Simulation summary

Formula  Symmetry  Case  Functional  Remark  Shortest Ti-Ti distance (among the unstrained crystal's neighbours, at the highest stress) [Å]  Longest Ti-Ti distance (among the unstrained crystal's neighbours, at the highest stress) [Å]  Shortest Ti-Si distance (among the unstrained crystal's neighbours, at the highest stress) [Å]  Longest Ti-Si distance (among the unstrained crystal's neighbours, at the highest stress) [Å]  Shortest Si-Si distance (among the unstrained crystal's neighbours, at the highest stress) [Å]  Longest Si-Si distance (among the unstrained crystal's neighbours, at the highest stress) [Å]
Ti$_{5}$Si$_{3}$ (pentatitanium trisilicide)  P6$_{3}$/mcm  Mn$_{5}$Si$_{3}$ prototype, [0001] tensile loading, all other stresses zero  r2SCAN  run without spin, though a magnetic state lies lower at the highest stress; past the first instability in r2SCAN  3.13  3.17  2.5  3.30  3.48  3.48